We ran PBEsol ΔSCF on r2SCAN+rVV10 geometries on an O atom (in C2H3O2; bonded to C; accepting 2 H bonds from O) of reacted acetic acid (split into C2H3O2 (on Al) and H (on O)) on AlN(0001) with 75% OH and 25% H₂O on the top-layer Al sites (θ = 1.00 nm⁻²) (remark: its lab check passed, but had no case like this; the slab has an unscreened polarization field; the surface is metastable, as it has a lower form; the slab's own field lowers the top's lines by roughly 0.55 eV against the substrate's; other products may be lower) and found that its BE(O 1s) relative to E_vac of the surface prior to adsorption (single-line experimental calibration) is 537.03 eV.
When a vacant O site next to N substituting for O (Va_O–N_O) in zircon (ZrSiO₄) (charge 0, spin 1/2, about Cs symmetry, nucleus: O with 1 Si at 1.63 Å and 2 Zr at 2.16 to 2.24 Å, 3.54 Å from the atom with the most spin, mean of 2 alike) is calculated with DD-PBE0 on HSE06 geometries (remark: this charge is never the stable one), the isotropic ¹⁷O hyperfine constant A_iso is -5.86 MHz, the anisotropic ¹⁷O hyperfine coupling constant b (A∥ = a + 2b) is -2.48 MHz, the ¹⁷O NQCC is -2.54 MHz and the Voronoi atomic spin population ρ is 0.029 electrons.
We ran DD-r2SCAN on F at an interstitial site next to a vacant Ga site (Fᵢ–Va_Ga) in GaN (total magnetic moment 0 μB for q = -2 and 1 μB for q = -3) (remark: a lower electronic state was found; one charge is never the lowest (negative U); such values missed their lab check) and found that its vertical excitation energy from the defect level to the CBM, initial charge state -3 is 3.12 eV and its photon energy of vertical emission on hole capture at charge -3, if radiative is 0.57 eV.
We ran r2SCAN+rVV10 on a T-phase (P4mm) PbZr₀.₅Ti₀.₅O₃ (001) layer between two grounded Pt (001) contacts (16 cation planes thick, ending in (Zr,Ti)O2 below and PbO above, ordered alloy, fcc Pt strained to fit the film, abrupt single-domain model, polarized away from the top interface, planes counted from the interface that the polarization points away from) (remark: not checked against measurements) and found that its N(EF) in cation plane 13 is 0.00040 per eV per cation, its N(EF) in cation plane 14 is 0.0070 per eV per cation, its N(EF) in cation plane 15 is 0.019 per eV per cation and its N(EF) in cation plane 16 is 0.10 per eV per cation.
We ran DFT-r2SCAN on an O atom (bonded to 1 In and 3 Zn at 1.91 to 2.17 Å) in amorphous In-Zn oxide (In:Zn = 1:3) (defect-free, quenched sample 7) (remark: such values missed their lab check; a learned potential made the glass) and found that its electric quadrupole coupling constant C_Q of the O-17 nucleus is 1.94 MHz and its η (EFG) is 0.56.
We ran PBEsol ΔSCF on r2SCAN+rVV10 geometries on an O atom (in C12H28HfO4; bonded to C and Hf, and to Si of the surface) of reacted Hf(OiPr)4 (split into C9H21HfO3 (on O) and C3H7O (on Si)) on SiO₂ (amorphous, Si-CH₃ coverage 4.1 nm⁻²) (θ = 0.34 nm⁻²) (remark: not checked against measurements; one small patch, and a learned potential made the glass; other products may be lower) and found that its core-level O 1s binding-energy shift (relative to O bonded to C and Hf in gaseous Hf(OiPr)4) is 1.11 eV.
When H at an interstitial site next to C substituting for O (Hᵢ–C_O) in HfZrO₄ (Pc, monoclinic) (O position, neighbour shell 2 Hf + 2 Zr averaging 2.19 Å, spin moment 1 μB at q = 0, 0 μB at q = -1, metastable at q = 0) is calculated with DD-r2SCAN (remark: one charge is never the lowest (negative U); the host also self-traps holes; such values missed their lab check), the PL FWHM (0 K, hole capture, initial charge -1) is 0.50 eV.
When COOH on ruthenium(10-15) with a Me-amd precoverage of 2.4 per nm² (1.69 nm² cell, Me-amd: N,N'-dimethylacetamidinate) is calculated with rev-vdW-DF2, the net Bader charge of the adsorbate is -0.50 e, the work function change upon adsorption, ΔΦ is 0.16 eV and the highest harmonic vibrational frequency of the adsorbate is 3384 1/cm.